DFT results

rutile NbO2 in P42/mnm was studied in r²SCAN+SOC, where its density of states within about 0.2 eV of the Fermi level equals 0.469 states/eV per atom and its energy relative to the I41/a structure equals 47.21 meV/atom.
Within SCAN+rVV10, orthorhombic Al$_{2}$As$_{3}$B$_{3}$Sb$_{2}$ in No. 44 (uniaxial strain ∥ [010]: +3%) is found to have a density of states within about 0.2 eV of the Fermi level of 0.099 states/eV per atom.
tetragonal Mn-Fe-Al compound MnFe$_{4}$Al$_{3}$ in No. 123 (uniaxial strain ∥ [001]: +2%) was studied in HISS (remark: doubtful: it relaxed to a cell whose proportions differ from the given one's by over 8%), where its density of states within about 0.2 eV of the Fermi level equals 0.204 states/eV per atom, its spin polarisation near the Fermi level equals -6.72 %, its largest spin moment on one atom equals 4.213 μB, its energy relative to the unstrained cell equals 29.98 meV/atom and its uniaxial stress, positive in tension equals 9.886 GPa.
monoclinic Nb-Mo compound Nb$_{2}$Mo$_{5}$ in No. 12 (+3% (001) biaxial strain) was studied in HISS, where its density of states within about 0.2 eV of the Fermi level equals 0.418 states/eV per atom, its energy relative to the unstrained cell equals 40.31 meV/atom and its mean in-plane stress, positive in tension equals 12.66 GPa.
Within AM05, orthorhombic V-Ru-Co-Ni compound VRuCoNi in No. 47 (cell parameters taken from VRuCoPt) is found to have a density of states within about 0.2 eV of the Fermi level of 1.043 states/eV per atom, a mean Fermi velocity of 2.543 10⁵ m/s, a spin polarisation near the Fermi level of -14.98 % and a largest spin moment on one atom of 1.060 μB.
orthorhombic tantalum iron boride (TaFe$_{2}$B$_{4}$) in No. 71 was studied in PBEsol, where its density of states within about 0.2 eV of the Fermi level equals 0.577 states/eV per atom, its spin polarisation near the Fermi level equals -56.44 %, its largest spin moment on one atom equals 0.937 μB, its magnetocrystalline anisotropy (positive for an easy axis) equals 0.124 meV/atom, its magnetocrystalline anisotropy per volume (positive for an easy axis) equals 2.370 MJ/m³ and its orbital moment of the most magnetic element equals 0.060 μB.
Within r2SCAN, orthorhombic RuC (ruthenium carbide) in No. 71 (cell parameters taken from RuB) is found to have a density of states within about 0.2 eV of the Fermi level of 0.793 states/eV per atom and a mean Fermi velocity of 3.556 10⁵ m/s.
Within LDA, Ti3Sn in Cmcm is found to have a density of states within about 0.2 eV of the Fermi level of 0.991 states/eV per atom.